Computed values

compound & symmetry & method & result \\
\hline
NbGa2 & Cmcm & r2SCAN & density 7.94 g/cm³; energy above competing phases 32 meV/atom; cohesive energy 4.37 eV/atom; states at Fermi level 0.35 per eV per atom \\
orthorhombic CsPbBr$_{3}$ & No. 62 & PBE & calculated band gap 2.89 eV \\
FeWF6 & P-1 & r²SCAN+U & magnetic moment 0.25 μB per atom \\
tetragonal Rb$_{4}$RhO$_{4}$ & No. 87 & r2SCAN & magnetic moment 0.00 μB per atom \\